DFT results

4H-SiC(0001), with one OH on each top Si atom, Cl atom (bonded to Al; accepting an H bond from O) of intact adsorbed AlMe2Cl, coverage 1.02 per nm² by r2SCAN on r2SCAN+rVV10 geometries (remark: an idealized termination) -> atoms-in-molecules (AIM) charge on Cl in the ground state -0.81 e, Bader charge of Cl with the core hole (hole charge included) 0.01 e, adsorbate's uptake of Bader electrons in response to core ionisation (overstates the charge transfer) 0.10
adsorbate-free Co(0001), Cl atom (bonded to Si, and to Co of the surface) of intact adsorbed SiMe3Cl, surface coverage 1.19 nm⁻² by r2SCAN on r2SCAN+rVV10 geometries (remark: at best metastable, as a reacted form is lower) -> atoms-in-molecules (AIM) charge on Cl in the ground state -0.76 e, Bader charge of Cl with the core hole (hole charge included) -0.12 e, adsorbate's uptake of Bader electrons in response to core ionisation (overstates the charge transfer) 0.32
amorphous SiO2 with 4.1 OH per nm², Cl atom (in Cl2HOSi; bonded to Si; one of 2 alike) of the adsorbed product of the step O-SiCl3* + H2O → O-SiCl2(OH)* + HCl (earlier: SiCl4 binds at O-H and loses Cl as HCl), coverage 0.69 per nm² by r2SCAN on r2SCAN+rVV10 geometries (remark: one small patch, and a learned potential made the glass; the surface is metastable, as it has a lower form; the product may have lower forms) -> atoms-in-molecules (AIM) charge on Cl in the ground state -0.74 e, Bader charge of Cl with the core hole (hole charge included) 0.06 e, adsorbate's uptake of Bader electrons in response to core ionisation (overstates the charge transfer) 0.09, initial-state Cl 2p3/2 CLS range over like atoms (max − min) 0.30 eV
F–Si(100)(2×1) with one Si–F bond per dimer atom, Cl atom (bonded to Si of the surface) of reacted HfCl4 (split into Cl3FHf (with F from the slab, on F) and Cl (on Si)), surface coverage 0.85 nm⁻² by r2SCAN on r2SCAN+rVV10 geometries (remark: other products may be lower) -> atoms-in-molecules (AIM) charge on Cl in the ground state -0.72 e, Bader charge of Cl with the core hole (hole charge included) -0.01 e, adsorbate's uptake of Bader electrons in response to core ionisation (overstates the charge transfer) 0.24
am-Al2O3 with a surface OH concentration of 7.2 per nm², Cl atom (bonded to Si; Cl-Si 2.06 Å; one of 2 alike) of intact adsorbed SiCl4, surface coverage 0.90 nm⁻² by r2SCAN on r2SCAN+rVV10 geometries (remark: one small patch, and a learned potential made the glass; the surface is metastable, as it has a lower form; a bond of the surface opens) -> atoms-in-molecules (AIM) charge on Cl in the ground state -0.73 e, Bader charge of Cl with the core hole (hole charge included) 0.02 e, adsorbate's uptake of Bader electrons in response to core ionisation (overstates the charge transfer) 0.09, initial-state Cl 2p3/2 CLS range over like atoms (max − min) 0.17 eV
p(2×1)-O/Mo(110) (0.5 ML, threefold hollow), Cl atom (in Cl3Hf; bonded to Hf) of reacted HfCl4 (split into Cl3Hf (on Mo and O) and Cl (on Mo)), surface coverage 0.89 nm⁻² by r2SCAN on r2SCAN+rVV10 geometries (remark: other products may be lower) -> atoms-in-molecules (AIM) charge on Cl in the ground state -0.60 e, Bader charge of Cl with the core hole (hole charge included) 0.04 e, adsorbate's uptake of Bader electrons in response to core ionisation (overstates the charge transfer) 0.67
clean surface of InGaZnO4 in the amorphous phase, Cl atom (bonded to Mo, and to Zn of the surface) of intact adsorbed MoO2Cl2, surface coverage 0.86 nm⁻² by r2SCAN on r2SCAN+rVV10 geometries (remark: one small patch, and a learned potential made the glass; partly dissociated, with a bond stretched by over 18%; at best metastable, as a reacted form is lower) -> atoms-in-molecules (AIM) charge on Cl in the ground state -0.54 e, Bader charge of Cl with the core hole (hole charge included) 0.08 e, adsorbate's uptake of Bader electrons in response to core ionisation (overstates the charge transfer) 0.30
θ-TaN(0001), with a full layer of NH in the places of the next N, Cl atom (in Cl3Hf; bonded to Hf; accepting an H bond from N; one of 3 alike) of the adsorbed product of the step N-H* + HfCl4 → N-HfCl3* + HCl, surface coverage 1.12 nm⁻² by r2SCAN on r2SCAN+rVV10 geometries (remark: an idealized termination; the product may have lower forms) -> atoms-in-molecules (AIM) charge on Cl in the ground state -0.66 e, Bader charge of Cl with the core hole (hole charge included) 0.03 e, adsorbate's uptake of Bader electrons in response to core ionisation (overstates the charge transfer) 0.45, initial-state Cl 2p3/2 CLS range over like atoms (max − min) 0.36 eV
adsorbate-free Al(111), Cl atom (bonded to Si, and to Al of the surface; one of 2 alike) of intact adsorbed SiH2Cl2, surface coverage 0.91 nm⁻² by r2SCAN on r2SCAN+rVV10 geometries (remark: partly dissociated, with a bond stretched by over 18%; at best metastable, as a reacted form is lower) -> atoms-in-molecules (AIM) charge on Cl in the ground state -0.81 e, Bader charge of Cl with the core hole (hole charge included) -0.13 e, adsorbate's uptake of Bader electrons in response to core ionisation (overstates the charge transfer) 0.42
clean NiSi(010) surface (indexed in Pnma with b as the shortest axis), Cl atom (bonded to S, and to Ni of the surface; one of 2 alike) of intact adsorbed SOCl2, surface coverage 0.89 nm⁻² by r2SCAN on r2SCAN+rVV10 geometries (remark: the thin slab distorts; the surface is metastable, as it has a lower form; at best metastable, as a reacted form is lower) -> atoms-in-molecules (AIM) charge on Cl in the ground state -0.42 e, Bader charge of Cl with the core hole (hole charge included) 0.02 e, adsorbate's uptake of Bader electrons in response to core ionisation (overstates the charge transfer) 0.70, initial-state Cl 2p3/2 CLS range over like atoms (max − min) 0.15 eV
adsorbate-free Cu(111), Cl atom (in Cl3MoO; bonded to Mo, and to Cu of the surface; one of 2 alike) of the adsorbed product of the step MoOCl4 → MoOCl3* + Cl*, surface coverage 1.14 nm⁻² by r2SCAN on r2SCAN+rVV10 geometries (remark: may be in another magnetic state; the product may have lower forms) -> atoms-in-molecules (AIM) charge on Cl in the ground state -0.57 e, Bader charge of Cl with the core hole (hole charge included) -0.02 e, adsorbate's uptake of Bader electrons in response to core ionisation (overstates the charge transfer) 0.68
AlN (0001) face with adsorbed fluorine (F/top-layer Al atomic ratio = 0.75), Cl atom (bonded to Al of the surface) of reacted AlCl3 (split into AlCl2 (on Al and F) and Cl (on Al)), surface coverage 1.00 nm⁻² by r2SCAN on r2SCAN+rVV10 geometries (remark: the slab has an unscreened polarization field; other products may be lower) -> atoms-in-molecules (AIM) charge on Cl in the ground state -0.78 e, Bader charge of Cl with the core hole (hole charge included) 0.01 e, adsorbate's uptake of Bader electrons in response to core ionisation (overstates the charge transfer) 0.17